DFT results

Compound  Symmetry  Method  Remark  Result
rhombohedral ZrGeN2  No. 166  MACE-MPA-0 (machine-learned potential)  without LO-TO splitting  highest-frequency Γ mode without LO–TO splitting 526 cm-1
cubic Sn5Ge3  No. 215  DFT-r2SCAN  -  formation enthalpy 0.04 eV/atom